HSE06 gives KNbSe$_{2}$ in P6$_{3}$/mmc a calculated bandgap energy of 1.21 eV.
DD-PBE0 gives HfTi3Si2C6 in P3m1 a calculated bandgap energy of 1.12 eV.
r²SCAN gives Ag$_{2}$CdGa$_{2}$S$_{8}$Zn$_{3}$ in P1 a calculated bandgap energy of 2.00 eV.
HSE06 predicts that CuAgIn4Sn4 in Amm2 has a calculated bandgap energy of 0.00 eV.
rev-vdW-DF2 gives AsCo$_{2}$S$_{2}$Sb in P2$_{1}$ (+3% uniaxial strain along [001]) a calculated bandgap energy of 0.40 eV.
rVV10 predicts that SeSnTe in P$\bar{3}$m1 (-3% biaxial strain in the (0001) plane) has a calculated bandgap energy of 0.00 eV.
HSE06 predicts that HfO$_{8}$Si$_{2}$Ti in I$\bar{4}$m2 has a calculated bandgap energy of 4.32 eV.
HSE06 predicts that As$_{4}$Si$_{3}$ in P$\bar{4}$3m has a calculated bandgap energy of 0.97 eV.
HSE06 gives Cr$_{3}$MoRu$_{2}$ in R$\bar{3}$m a calculated bandgap energy of 0.00 eV.
HSE06 predicts that B$_{4}$TiV in Immm has a calculated bandgap energy of 0.00 eV.
HISS gives KO$_{2}$Sc in P6$_{3}$/mmc a calculated bandgap energy of 6.36 eV.
vdW-DF-cx predicts that GeLa$_{2}$Li$_{2}$Mg$_{2}$Si$_{3}$ in C2 has a calculated bandgap energy of 0.00 eV.
evGW@r²SCAN gives AgF$_{7}$Na$_{2}$Ti in Cm a calculated bandgap energy of 7.73 eV.
HSE06 predicts that L10 AuCu in P4/mmm (+1% uniaxial strain along [100]) has a calculated bandgap energy of 0.00 eV.
HSE06+D3(BJ) gives As$_{4}$O$_{2}$SSe$_{3}$ in P1 a calculated bandgap energy of 0.86 eV.
HSEsol+SOC gives Ta$_{4}$V in R$\bar{3}$m a calculated bandgap energy of 0.00 eV.
HSE06 predicts that BAl3SbAs3 in P3m1 has a calculated bandgap energy of 0.00 eV.
HSE06 predicts that Ba$_{3}$O$_{9}$PbZr$_{2}$ in P$\bar{3}$m1 (-1.5% biaxial strain in the (0001) plane) has a calculated bandgap energy of 4.61 eV.
HSE06 gives O$_{9}$Sc$_{4}$Sr$_{3}$ in R3 a calculated bandgap energy of 5.08 eV.
RS-DDH gives MgS$_{2}$Se$_{2}$Zn$_{3}$ in Pm a calculated bandgap energy of 2.99 eV.
HSE06 gives O$_{4}$TaY in Cmc2$_{1}$ (on the lattice of LaTaO4) a calculated bandgap energy of 4.98 eV. In experiments on O4TaY (phase not stated), the optical gap is 5.1 eV (undoped, absorption and luminescence spectra).
PBEsol predicts that Cd$_{2}$Se$_{3}$TeZn$_{2}$ in Pm (+2.25% shear strain between [001] and [010]) has a calculated bandgap energy of 0.65 eV.
AM05 gives Ti4Si3GeS4 in I-42m a calculated bandgap energy of 0.00 eV.
PBEsol gives ZrNb3C2P2 in P3m1 a calculated bandgap energy of 0.00 eV.
PBEsol0 gives GaO$_{6}$Sc$_{3}$ in Cmc2$_{1}$ (at 12 GPa) a calculated bandgap energy of 6.60 eV.
HSE06 gives CdCu$_{2}$S$_{2}$Se$_{2}$Sn in C2 a calculated bandgap energy of 0.95 eV.
HSE06 predicts that KNa2TlCl4 in P2/m has a calculated bandgap energy of 4.66 eV.
PBEsol predicts that OTiY in P4/nmm has a calculated bandgap energy of 0.00 eV.
HISS predicts that AlO$_{4}$Ta in Cmmm has a calculated bandgap energy of 4.41 eV.
rVV10 predicts that AlInMg$_{3}$S$_{6}$ in R3m has a calculated bandgap energy of 0.55 eV.
GW (G0W0@PBEsol) gives Ba$_{2}$I$_{2}$SSe in C2 a calculated bandgap energy of 2.69 eV.
LDA predicts that TiPtNiZn in I-4m2 (-2.25% uniaxial strain along [100], other dimensions held) has a calculated bandgap energy of 0.00 eV.